Simulation summary

When an O atom (bonded to 1 In and 2 Ga at 1.78 to 2.05 Å) in amorphous indium-gallium oxide (1:1 In:Ga) (defect-free, melt-quenched sample 1) is calculated with r2SCAN (remark: such values missed their lab check; a learned potential made the glass), the quadrupole coupling C_Q of ¹⁷O is -4.28 MHz and the field-gradient asymmetry η is 0.86.
When polar orthorhombic (Pca21) HfO2 with Ca on 3.12% of the cation sites and compensating vacancies on 1.56% of the O sites ((001) film at +1% biaxial strain, one quasi-random Hf31CaO63 cell, uniform polarization reversal through the tetragonal structure) is calculated with LDA (remark: not checked against measurements; the tetragonal structure is no minimum here, so the path may pass by others), the switching barrier is 67.0 meV per formula unit, the energy of the reversed state relative to the start, with the dopants left in place is 14.1 meV per formula unit and the spontaneous polarization (half the charge switched along c) is 49.6 μC/cm².
When Br₂ + Si(OH)(SiH₃)₃ → SiBr(OH)(SiH₃)₂ + SiH₃Br (in water) (purely implicit solvation in pure water, undissociated molecules at 1 M) is calculated with DLPNO-CCSD(T)/CBS//B3LYP-D4 plus ωB97M-V/SMD solvation (remark: checked against only a few measurements), the Gibbs energy of reaction at 25 °C is -289.1 kJ/mol.
When an O atom (bonded to 1 In and 3 Zn; 2.84 Å from the defect) at interstitial H (charge -1; as a hydroxyl; nearest metals Zn at 2.3 Å, Zn at 2.3 Å, Zn at 2.5 Å, In at 2.6 Å and Ga at 2.7 Å) in a-InGaZnO (In:Ga:Zn = 5:1:6) is calculated with r2SCAN (remark: not checked against measurements; a learned potential made the glass; it may ionize in a larger cell; metals trap two of the electrons, and in HSE06 such forms are almost never as stable as charge +1; includes a lasting rearrangement of the glass; without the cell's charged background, about 0.2 eV higher per unit of positive charge; with the core hole its sign may differ), the initial-state O 1s binding-energy shift (relative to its element's mean in the defect-free film) is -0.27 eV and the initial-state O 1s binding-energy shift (relative to the same atom without the defect) is -0.53 eV.
When interstitial hydrogen near the interface of a pseudomorphic Si₀.₅Ge₀.₅ layer on Si(001) (1.4 Å into the Si from interface 1, bonded to 2 Si at charge +1, bonded to 1 Si at charge -1, Fermi level at the VBM of Si0.5Ge0.5, against H2 molecules) is calculated with HSE06 (remark: one site in one model; not checked against measurements), the formation energy (charge +1) is 1.36 eV, the formation energy (charge 0) is 1.82 eV and the formation energy (charge -1) is 1.78 eV.
When a free-standing (101) film of 5 cation layers cut from tetragonal (P42/nmc) HfO2 (indexed on a 3.6 × 3.6 × 5.2 Å cell, with 1 × (O replaced by 2 Cl) on each face per 45 Å² cell) is calculated with r2SCAN+rVV10 (remark: not checked against measurements), the mean bond length of Cl bound to 1 cation (at the surface) is 2.39 Å, the mean Bader charge of Cl bound to 1 cation (at the surface) is -0.64 e, the mean bond length of Cl bound to 3 cations (at the surface) is 2.77 Å, the mean Bader charge of Cl bound to 3 cations (at the surface) is -0.69 e, the mean bond length of O bound to 3 cations (at the surface) is 2.14 Å and the mean Bader charge of O bound to 3 cations (at the surface) is -1.33 e.
When gaseous GaMe3(OH2) (name: aquatrimethylgallium) is calculated with ωB97M-V//ωB97X-D3(BJ), the C 2p share of the orbital emptied by vertical ionization is 75 %, the Ga 4p share of the orbital emptied by vertical ionization is 10 %, the H 1s share of the orbital emptied by vertical ionization is 7 %, the C 2s share of the orbital emptied by vertical ionization is 5 % and the root-mean-square radius of the orbital emptied by vertical ionization is 1.9 Å.
We ran ωB97M-V//ωB97X-D3(BJ) on the gas-phase dissociative electron attachment e⁻ + HfEt(NMe2)2 → HfEt(NMe2) + NMe2⁻ (remark: not checked against measurements; the spin-orbit correction may lower a closed shell slightly too much) and found that its thermochemical threshold energy at 0 K is 3.30 eV.